compound; symmetry; system; functional; remark; surface energy σ [J/m2]
Mg2C3; Pnnm; (001) surface, 3.7 Å film; SCAN; doubtful: it includes the strain energy of another functional's geometry; 1.06
TiFe2Al5; I4/mmm, No. 139; (100) surface plane, d_slab = 3.9 Å; HSE12s; doubtful: it includes the strain energy of another functional's geometry; 1.60
Mg2Ga2Al3; C2/m, No. 12; (010) surface plane, d_slab = 10.1 Å; hybrid DFT (HSE06); doubtful: it includes the strain energy of another functional's geometry; 0.97
Ti5Zn2Al; I4/mmm, No. 139; (100) surface plane, d_slab = 7.9 Å; DFT (r2SCAN); -; 1.88